Simulation summary

| Crystal | System | Functional | Remark | ²⁹Si isotropic hf coupling (A$_{xx}$ + A$_{yy}$ + A$_{zz}$)/3 [MHz] | Anisotropic ²⁹Si hyperfine constant b (A∥ = a + 2b) [MHz] |
|---|---|---|---|---|---|
| Si (elemental silicon) | substitutional Pt (Pt$_\text{Si}$), charge -1, spin 1/2, about C1 symmetry, nucleus: Si with 4 Si at 2.35 to 2.36 Å, 3.73 Å from the atom with the most spin | DFT-HSE06 | not the lowest state that a search found; the ground state is unsure; the isotropic part lacks core polarization | -32.8 | -3.58 |